orthorhombic Eu₃CaSe₄ [Cmmm, orthorhombic] | the free ion's multiplets | theoretical free-ion effective moment per f ion at room temperature 7.9 μB
hexagonal Eu₂CaH₆ [P6̄2m, hexagonal] | the free ion's multiplets | theoretical free-ion effective moment per f ion at room temperature 7.9 μB
orthorhombic IrUGe [Pnma, orthorhombic] | the free ion's multiplets | theoretical free-ion effective moment per f ion at room temperature 3.7 μB